Calculated properties

At the r2SCAN ΔSCF on r2SCAN+rVV10 geometries level, a surface O atom (bonded to Si, and to Sb of the adsorbate; 0.4 Å below the adsorbate-free surface's top heavy atom) beside the adsorbed product of the step O-Sb(NMe2)2* + H2O → O-Sb(NMe2)(OH)* + HNMe2 (earlier: Sb(NMe2)3 binds at O-H and loses NMe2 as HNMe2) on silanol-terminated SiO2 (α-cristobalite, (101) face) with 4.9 single ≡Si–OH sites per nm² (coverage 0.61 per nm²) (remark: its lab check passed, but had no case like this; the product may have lower forms) shows an O 1s XPS shift due to initial-state effects, measured from the substrate's own peak of -0.06 eV. According to LAK with a full core hole on r2SCAN geometries, an O atom (neighbours Zn at 1.84 Å (which has 4 O), Zn at 1.90 Å (4 O), In at 2.09 Å (5 O)) in In-Zn-O in the amorphous phase (In:Zn at. ratio 1:1) (defect-free, quenched sample 5, 1 eV broadening, energy scale calibrated to ZnO's measured peak) (remark: such values missed their lab check; a learned potential made the glass) has an O K-edge onset energy (σ = 0.25 Mb) of 531.18 eV, an E_centroid (O K-edge XAS, 528–548 eV) of 538.39 eV, a 1st peak energy in O K-XANES (of 4 peaks) of 533.5 eV, an E_peak (O K-edge XAS, 2nd of 4 peaks) of 537.2 eV, an O K-edge XANES peak position (peak 3 of 4) of 541.2 eV and an energy of the 4th of 4 peaks in the oxygen K-edge X-ray absorption spectrum of 546.3 eV. At the r2SCAN+rVV10 level, a shorted capacitor of wurtzite Al0.67Sc0.33N (0001) between Ti-ended TiN(111) electrodes (8 cation planes thick, ordered alloy with zigzag chains of the rarer cation, rock-salt TiN strained to fit the film, abrupt single-domain model, with Hf in place of all the outermost cations at its top interface, at the top electrode) (remark: this method missed its lab check; the electrode is strained by up to 5.6%; includes any change in the interface's bonding) shows a Δφ_Bn on switching P from pointing toward the electrode to pointing away from it of -0.12 eV and a λ_eff of -0.005 Å. According to r²SCAN, an O atom (bonded to 1 In and 3 Zn at 1.91 to 2.16 Å) in amorphous multicomponent oxide with In, Ga and Zn cations in a mole ratio of 1:1:4 (defect-free, quenched sample 5) (remark: such values missed their lab check; a learned potential made the glass) has a ¹⁷O NMR quadrupolar coupling parameter C_Q of -3.03 MHz and an asymmetry η_Q of the quadrupole coupling tensor of 0.68. At the rev-vdW-DF2 level, CH2CHCCH on the Si/Ti-terminated C54 TiSi2(131) surface (a < b < c setting) shows a d(C_ads–Si_surf), shortest of 1.89 Å, a d(C_ads–Ti_surf), shortest of 2.12 Å, a longest C-H bond length in the adsorbate of 1.13 Å and a d_max(C-C) within the adsorbate of 1.49 Å. At the RPBE on rescaled r2SCAN geometries level, the Mn_Co-H_i pair in Co (#225) (108-site supercell) (remark: not checked against measurements) shows a binding energy of the lowest-energy configuration found (positive = attractive) of 0.063 eV. At the transition-state theory with Eckart tunneling on PW6B95-D3(BJ)//ωB97X-D3(BJ) level, the gas-phase reaction CpIn + CH3CH2OH → In(CH3CH2O) + C5H6 (remark: the same calculation in ωB97M-V missed its lab check on rates) shows a common logarithm of the high-pressure limiting rate coefficient in cm³ molecule⁻¹ s⁻¹ at 100 °C of -23.5, a common logarithm of the high-pressure limiting rate coefficient in cm³ molecule⁻¹ s⁻¹ at 200 °C of -21.5, a common logarithm of the high-pressure limiting rate coefficient in cm³ molecule⁻¹ s⁻¹ at 300 °C of -20.2 and a common logarithm of the high-pressure limiting rate coefficient in cm³ molecule⁻¹ s⁻¹ at 400 °C of -19.3. At the LAK on r2SCAN geometries level, an O atom (of a hydroxyl; neighbours Ga at 1.89 Å (which has 4 O), Ga at 1.92 Å (4 O); H at 0.972 Å; 0.97 Å from the defect) at interstitial H (charge +1; as a hydroxyl; nearest metals Ga at 2.4 Å, Ga at 2.5 Å, Ga at 2.9 Å, Ga at 3.1 Å and Zn at 3.3 Å) in Ga-Zn-O in the amorphous phase (Ga:Zn at. ratio 5:1) (remark: such values missed their lab check; a learned potential made the glass) shows a ¹⁷O NMR quadrupolar coupling parameter C_Q of 6.98 MHz and an asymmetry η_Q of the quadrupole coupling tensor of 0.85.